Zr3Ga5 [Cmcm]; r²SCAN; elastic constant C44 55.3 GPa; elastic constant C55 67.0 GPa; elastic constant C66 44.4 GPa
MgCo2S4 [Fd-3m]; HSE06; calculated VBM–CBM gap 1.93 eV
C14H14ClNO4 [P-1]; r2SCAN+rVV10; Cl quadrupolar coupling constant CQ (absolute value) 68.7 MHz; highest Cl NQR frequency 34.6 MHz
CsKEu2I6 [Amm2]; r2SCAN+rVV10 shifted to the HSE06 gap; refractive index in the long-wavelength limit 1.77; high-frequency dielectric constant 3.14; RI at 589 nm 1.82; static electronic birefringence 0.011; birefringence Δn at 589 nm 0.014; Vd 23
PbSn5Br12 [C2/m]; r2SCAN+rVV10; n(Pb 6s) per atom summed over filled states 2.0; VBM-referenced center of mass of the occupied Pb 6s partial DOS -6.91 eV; n(Pb 6p) per atom summed over filled states 1.4; n(Sn 5s) per atom summed over filled states 2.0; VBM-referenced center of mass of the occupied Sn 5s partial DOS -4.90 eV; n(Sn 5p) per atom summed over filled states 1.4
Y5Cu4Zn [P4/mmm]; r²SCAN; CIELAB lightness 70; CIELAB a* 0.00; CIELAB yellow-blue coordinate b* 5; CIELAB chroma C* 5
Ni3Rh3Ir2 [C2/m]; r²SCAN; net magnetic moment μ 0.45 μ_B/atom
CuInBi [F-43m]; r²SCAN; real part of the dielectric function at 633 nm -18; dielectric loss factor ε″ at 633 nm wavelength 19
Mn2VAl [P4/mmm]; r²SCAN; main component Vzz of the EFG tensor at Mn -1.09 ×10²¹ V/m²; electric field gradient asymmetry η at the manganese nucleus 0.00; Mn quadrupolar coupling constant CQ (absolute value) 8.67 MHz; highest Mn NQR frequency 2.60 MHz; main component Vzz of the EFG tensor at V 1.49 ×10²¹ V/m²; electric field gradient asymmetry η at the vanadium nucleus 0.00
Sr4Mg3Pd2 [C2/m]; r²SCAN; interband ε2 at 0.5 eV 71; interband ε2 at 0.75 eV 47; interband ε2 at 1 eV 27; interband ε2 at 1.25 eV 22; interband ε2 at 1.5 eV 13; interband ε2 at 2 eV 7.6
NaTlCa2F8 [Pmmm]; r²SCAN; shortest Tl–F bond length 2.21 Å; shortest Ca–F bond length 2.23 Å; shortest Na–F bond length 2.39 Å
Rb2KGaCl6 [P-3m1]; r2SCAN+rVV10; volume 32.0 Å³/atom